First-principles data

Q: What does ωB97X-D3(BJ) give for the reactant complex (RC) of the protolysis In(CH3O)2(CH3)(g) + CH3OH(g) → In(CH3O)3(g) + CH4(g) (in the singlet electronic state)?
A: The In–C distance (bond broken in the reaction) is 2.12 Å, the MBO(In–C) for the bond broken during the reaction is 1.10, the H–O distance (bond broken in the reaction) is 0.98 Å, the MBO(H–O) for the bond broken during the reaction is 0.89, the In–O distance (bond formed in the reaction) is 2.32 Å and the MBO of the In–O bond that forms in the reaction is 0.34.